DFT results

Task: estimate the GGA-PBEsol result for Mg3Hf2TiIr3Al3 (Imm2) (+1.5% biaxial strain in the (001) plane) (remark: doubtful).
Answer: mean electronic relative permittivity 19.48 and long-wavelength refractive index (mean over directions) 4.413

Q: What does HLE16 give for potassium sodium telluride (KNa3Te2) (P-4m2)?
A: The mean electronic relative permittivity is 3.081 and the long-wavelength refractive index (mean over directions) is 1.755.

Q: What does GGA-PBEsol give for NaICl2 (P63/mmc)?
A: The mean electronic relative permittivity is 3.296 and the long-wavelength refractive index (mean over directions) is 1.815.

Q: What does GGA-PBEsol give for Cs2TeBr4I2 (I4/mmm)?
A: The mean electronic relative permittivity is 4.801 and the long-wavelength refractive index (mean over directions) is 2.191.

Task: estimate the EV93 result for SrCaZn2Te2O10 (C2).
Answer: mean electronic relative permittivity 3.584 and long-wavelength refractive index (mean over directions) 1.893

Task: estimate the r2SCAN+D3(BJ) result for Si2Se3O (C2).
Answer: mean electronic relative permittivity 4.797 and long-wavelength refractive index (mean over directions) 2.190

Task: estimate the GGA-PBEsol result for silver cadmium scandium selenide (AgCdScSe3) (Cm) (remark: doubtful).
Answer: mean electronic relative permittivity 7.550 and long-wavelength refractive index (mean over directions) 2.748

Q: What does r²SCAN give for RbIO3 (R3c)?
A: The mean electronic relative permittivity is 3.317, the long-wavelength refractive index (mean over directions) is 1.821 and the birefringence (extraordinary less ordinary index) is -0.133.

Task: estimate the r2SCAN+D3(BJ)-ATM result for magnesium zinc oxide (Mg3Zn4O7) (R3m) ((0001) plane strained biaxially by +3%, remaining dimensions unchanged).
Answer: mean electronic relative permittivity 3.698 and long-wavelength refractive index (mean over directions) 1.923

Q: What does HLE16 give for KTaO3 (Pm-3m) (+3.6% shear strain between [001] and [110])?
A: The mean electronic relative permittivity is 5.534 and the long-wavelength refractive index (mean over directions) is 2.352.
Experimentally, unstrained KTaO3 (Pm-3m) has an electronic permittivity of 4.592. Experimentally, unstrained KTaO3 (cubic, Pm-3m) has a refractive index of 2.24 (single crystal, at 623 nm).

Task: estimate the GGA-PBEsol result for delafossite silver aluminium oxide (R-3m).
Answer: mean electronic relative permittivity 6.021 and long-wavelength refractive index (mean over directions) 2.454

Task: estimate the GGA-PBEsol result for BaCu2GeS3Se (P1) (remark: doubtful).
Answer: mean electronic relative permittivity 8.188 and long-wavelength refractive index (mean over directions) 2.861

Q: What does GGA-PBEsol give for lanthanum thallium selenide (LaTlSe2) (R-3m)?
A: The mean electronic relative permittivity is 8.143, the long-wavelength refractive index (mean over directions) is 2.854 and the birefringence (extraordinary less ordinary index) is 0.016.

Q: What does GGA-PBEsol give for Ba4P2S (Cmce) (remark: doubtful)?
A: The mean electronic relative permittivity is 8.557 and the long-wavelength refractive index (mean over directions) is 2.925.

Q: What does r2SCAN+D3(BJ)-ATM give for cesium lithium iodide (CsLiI2) (Immm)?
A: The mean electronic relative permittivity is 2.931 and the long-wavelength refractive index (mean over directions) is 1.712.

Q: What does GGA-PBEsol give for Zn3CdSSe2Te (P1) (+0.8% uniaxial strain parallel to [001]) (remark: doubtful)?
A: The mean electronic relative permittivity is 7.745 and the long-wavelength refractive index (mean over directions) is 2.783.